Simulation summary

Q: What does r2SCAN + transition-state theory with a kT/h prefactor give for a Si dangling bond (backed by three C) near the interface of nitrided SiO2 on the polar faces of 4H-SiC (0.7 Å into the 4H-SiC from interface 1, the Si face, (0001), of 4H-SiC against nitrided SiO2, total charge 0, reaction: Si-H → bare Si + H on a nearby anion) (remark: one path at one site in one model; the same calculation in HSE06 missed its lab check)?
A: The log10(k_f/s⁻¹) with zero-point energy correction at 125 °C is -35.5, the log10(k_f/s⁻¹) with zero-point energy correction at 400 °C is -15.5, the log10 k_r (s⁻¹, ZPE-corrected, T = 125 °C) is 10.6 and the log10 k_r (s⁻¹, ZPE-corrected, T = 400 °C) is 11.8.

Q: What does RPBE + transition-state theory with a kT/h prefactor give for a regular Si-N bond near the interface of nitrided SiO2 on Si(001) (1.5 Å into the amorphous SiO2 from interface 1, total charge 0, reaction: Si-N + H2 → Si-H + H-N) (remark: one path at one site in one model; may include a change elsewhere in the stack; the reactants have a lower arrangement; not checked against measurements)?
A: The log10(k_f/s⁻¹) with zero-point energy correction at 125 °C is -10.7 and the log10(k_f/s⁻¹) with zero-point energy correction at 400 °C is -0.8.

Task: estimate the HSE06 + transition-state theory with a kT/h prefactor result for near-interface oxygen vacancy in a-SiO2/a-InGaZnO4 (1.6 Å into the amorphous SiO2 from interface 1, total charge 0, reaction: the O vacancy + H2 → 2 H on its cations) (remark: one path at one site in one model; the bonds that change differ from those named; may include a change elsewhere in the stack; not checked against measurements).
Answer: log10(k_f/s⁻¹) with zero-point energy correction at 125 °C -11.3, log10(k_f/s⁻¹) with zero-point energy correction at 400 °C -1.2, log10 k_r (s⁻¹, ZPE-corrected, T = 125 °C) -13.9 and log10 k_r (s⁻¹, ZPE-corrected, T = 400 °C) -2.7